HSEsol gives ZrZn3 (Pm-3m, cubic) a N(E) within ~0.4 eV of E_F of 0.518 states/eV per atom.

r²SCAN gives a neutral Ti vacancy (site 1 of 2) in ScTi2VO6 (R3) (40-atom cell) a N(E) within ~0.4 eV of E_F of 0.218 states/eV per atom, a spin polarisation in the vicinity of the Fermi level of 50.21 %, a net spin magnetisation per cell of 12 Bohr magnetons and a maximum spin magnetic moment on a single atom of 2.095 Bohr magnetons.

GGA-PBEsol predicts that the point defect Fe_Ni in Sc4IrNi2Cu (R-3m, rhombohedral) (12.5% Fe doping) has a N(E) within ~0.4 eV of E_F of 0.604 states/eV per atom.

GGA-PBEsol predicts that the point defect Ca_Ag (site 2 of 2) in 4H-Ag (P63/mmc, hexagonal) (site fraction 1/36) (remark: doubtful) has a N(E) within ~0.4 eV of E_F of 0.272 states/eV per atom.

r²SCAN predicts that the point defect O_C (4-fold site) in Zr2Al2Si2C5 (R-3m, rhombohedral) (site fraction 1/15) has a N(E) within ~0.4 eV of E_F of 0.147 states/eV per atom.

GGA-PBEsol predicts that Pd9PtAl4 (P1) (close pair) has a N(E) within ~0.4 eV of E_F of 0.376 states/eV per atom.

r²SCAN gives SrHfPt (P4/nmm, tetragonal) a N(E) within ~0.4 eV of E_F of 0.870 states/eV per atom.

HSE06+D3(BJ) predicts that TaW3S2Se6 (P-6m2, hexagonal) has a N(E) within ~0.4 eV of E_F of 0.142 states/eV per atom.

DFT-LDA predicts that a neutral Ni-on-Si antisite (next to 1 Ni, 3 Si and 3 Ti) in TiNiSi4 (C2/m) (36-atom cell) has a N(E) within ~0.4 eV of E_F of 0.393 states/eV per atom.

HSE gives Ti6V2CN3 (Cm) a N(E) within ~0.4 eV of E_F of 0.444 states/eV per atom.

rMS-RPBEl gives beta-Ta2N a N(E) within ~0.4 eV of E_F of 0.368 states/eV per atom.

GGA-PBEsol predicts that the neutral point defect V_O (next to 2 Hf and 1 Nb) in TiHf2NbO8 (Cmmm, orthorhombic) (24 atoms per supercell) has a N(E) within ~0.4 eV of E_F of 0.425 states/eV per atom, a spin polarisation in the vicinity of the Fermi level of 41.73 %, a net spin magnetisation per cell of 1.96 Bohr magnetons and a maximum spin magnetic moment on a single atom of 0.345 Bohr magnetons.